Calculated properties

Crystal; Space group; Case; Theory; Remark; Binding energy of interstitial chlorine to the vacancy excluding ZPE (positive for attraction) [eV]; E_b(Cl–vacancy) for interstitial Cl (positive = bound, incl. r²SCAN ZPE) [eV]
Ta2N; P-31m, No. 162; chlorine trapped by the nitrogen vacancy, energetically preferred N site, 6 Ta in the coordination shell of Cl; PBEsol on rescaled r²SCAN geometries; "not checked against measurements; the lowest interstitial has a host atom off its site, which may take a high barrier to reach"; 2.39; 2.39